{"formula": "AlCuSeS", "sg": "I2_12_12_1, No. 24", "case": "(011) surface plane, against: water", "xc": "r2SCAN+rVV10", "remark": "from the mean of two faces 0.5 eV apart", "E_vac − E_VBM (semilocal DFT) [eV]": 5.52, "χ (semilocal DFT) [eV]": 3.70}